{"compound": "a-Ga-Zn-O (cation ratio Ga:Zn = 2:1)", "system": "Ga atom (neighbours O at 1.79, 1.85, 1.88 and 1.90 Å; nearest metal Zn at 3.05 Å; 7.38 Å from the defect) at an O vacancy holding one H (charge 0; as H on metal; the missing O was bonded to 2 Ga and 2 Zn; nearest metals Zn at 1.7 Å, Ga at 2.1 Å, Zn at 2.4 Å, Ga at 2.5 Å and Ga at 3.5 Å)", "method": "r2SCAN", "remark": "not checked against measurements; a learned potential made the glass; this method's Ga and In couplings were 30 to 70% too small in two measured radicals; the isotropic part lacks core polarization; this form is never the stable one in HSE06", "a_iso for ⁶⁹Ga [MHz]": 106, "smallest-magnitude principal value of the ⁶⁹Ga hyperfine tensor [MHz]": 102, "⁶⁹Ga HFC tensor principal value of intermediate magnitude [MHz]": 103, "largest-magnitude principal component of the gallium-69 hyperfine interaction [MHz]": 113}
{"compound": "amorphous Ga2O3", "system": "Ga atom (neighbours O at 1.84, 1.89, 1.95, 1.97 and 2.20 Å; nearest metal Ga at 2.74 Å; 4.44 Å from the defect) at an O vacancy (charge +1; the missing O was bonded to 3 Ga; nearest metals Ga at 1.7 Å, Ga at 1.9 Å, Ga at 2.1 Å, Ga at 3.0 Å and Ga at 3.5 Å)", "method": "LAK on r2SCAN geometries", "remark": "not checked against measurements; a learned potential made the glass; the isotropic part lacks core polarization; this form is never the stable one in HSE06", "a_iso for ⁶⁹Ga [MHz]": 69.4, "smallest-magnitude principal value of the ⁶⁹Ga hyperfine tensor [MHz]": 65.7, "⁶⁹Ga HFC tensor principal value of intermediate magnitude [MHz]": 66.0, "largest-magnitude principal component of the gallium-69 hyperfine interaction [MHz]": 76.6}